Calculated properties

formula; space group; functional; valence-band separation E_v1 − E_v2 [eV]
BaSr2GaO4F; I4/mcm, no. 140; DFT (r2SCAN); 0.00
MgScInI6; P312, no. 149; r2SCAN+rVV10; 1.02